{"compound": "clean Ge(001)-2×1", "system": "reaction GeCl2(g) → GeCl2* (addition to dangling bonds; the Ge atom bridges the two sites) at the two atoms of one dimer (bare Ge and bare Ge), 2.56 nm² cell", "method": "r2SCAN+rVV10", "remark": "not checked against measurements", "E_rxn (product vs. separated reactants) [eV]": -1.40}
{"compound": "dissociation step cyclo[CH₂CHCHCHCHCH]_ads → C₆H₆_ads + H_ads on the Ru(0001) slab", "method": "RPBE//rev-vdW-DF2", "remark": "not checked against measurements", "ΔE of reaction with adsorbates at infinite separation [eV]": -0.48}
{"compound": "H-passivated Si(100)-2×1 with each dimer atom bonded to one H", "system": "reaction Si-H* + Si3H8 → Si-SiH3* + SiH3(SiH3), supercell area of 1.18 nm²", "method": "HSE06-D3(BJ)//r2SCAN+rVV10", "remark": "not checked against measurements", "ΔE, separated reactants → adsorbed products [eV]": -0.62, "reaction energy including product desorption, relative to the separated reactants [eV]": -0.32, "energy required to desorb the gaseous product [eV]": 0.30}
{"compound": "cyclo[C(CC)CCHCHCH]* -> CCHCHCHCCC* on Al/Co-terminated CoAl(110)", "method": "optB88-vdW//rev-vdW-DF2", "remark": "not checked against measurements", "ΔE of reaction with adsorbates at infinite separation [eV]": 0.20}
{"compound": "Ta(NH₂)F₃* → Ta(NH)F₃* + H* on the N-terminated ε-TaN(10-11) surface", "method": "r2SCAN+rVV10//rev-vdW-DF2", "remark": "this method puts whole depositions too far uphill", "ΔE of reaction with adsorbates at infinite separation [eV]": -1.12}
{"compound": "4H-SiC(11-20) with all other sites capped by H", "system": "reaction C2H5* → H* + C2H4(g) (β-hydride elimination; the group's β H atom goes to the Si atom that bore the alkyl) at two bonded surface atoms (Si-C2H5 and C-H), surface supercell of 1.07 nm²", "method": "HSE06-D3(BJ)//r2SCAN+rVV10 with a CCSD(T) cluster correction", "remark": "not checked against measurements", "energy change of reaction, final state = separated products [eV]": 1.47, "reaction energy to the adsorbed products, before desorption [eV]": 1.24, "energy of desorption of the gaseous product [eV]": 0.24}
{"compound": "the reaction MoO2F2* + Zn* → MoO2F* + ZnF* on Mo(110)", "method": "rev-vdW-DF2", "remark": "this method puts whole depositions too far uphill", "ΔE of reaction with adsorbates at infinite separation [eV]": 0.06}
{"compound": "reaction Al(CH3CH(CH2)CH3)Cl* → AlCl* + CH3CH(CH2)CH3* on Al-terminated θ-CuAl2(001)", "method": "rev-vdW-DF2", "remark": "this method puts whole depositions too far uphill", "ΔE of reaction with adsorbates at infinite separation [eV]": 0.35}
{"compound": "OSG network (SiCOH) of composition Si₂₂C₂₂O₃₃H₆₆ with as many CH3 groups as silicon atoms", "system": "reaction Si-CH3 + H2O → Si-OH + CH4 of one molecule with one Si-CH3 bond, scission of a representative 1.84 Å bond, with 3 O and 1 C around the attacked silicon and 3 H and 1 Si around the leaving carbon, whose other bonds lie 109°, 112° and 112° from it", "method": "r2SCAN on r2SCAN+rVV10 geometries", "remark": "the same calculation in r2SCAN+rVV10 missed its lab check on reaction energies; the glass is a bond-switching model", "reaction energy (relative to the gas-phase molecule and pristine glass, by-product in the gas phase, negative if exothermic) [eV]": -1.28}
{"compound": "elementary step CH₂CCH* + O* → CHCCH* + OH* on W(110)", "method": "optB88-vdW//rev-vdW-DF2", "remark": "not checked against measurements", "ΔE of reaction with adsorbates at infinite separation [eV]": 1.18}
{"compound": "a-SiO₂ (4.1 OH/nm²)", "system": "reaction [C4H9O3P]H* + HfCl4 → [C4H9O3P]HfCl3* + HCl at a full inhibitor layer of butylphosphonic acid (bound by BuPO3H2 + OH* → PC4H10O3* + H2O; 3.4 per nm²), supercell area of 1.45 nm²", "method": "r2SCAN+rVV10", "remark": "not checked against measurements; a chelated product may be lower; one patch of a glass that a learned potential made; the slab has a lower form", "ΔE, separated reactants → adsorbed products [eV]": -1.23}
{"compound": "clean TiN(100)", "system": "reaction RuO4 → RuO3* + O* (dissociative adsorption), surface supercell of 1.16 nm²", "method": "rev-vdW-DF2//r2SCAN+rVV10", "remark": "not checked against measurements", "reaction energy at the most stable site found, from separated reactants to product [eV]": -6.48}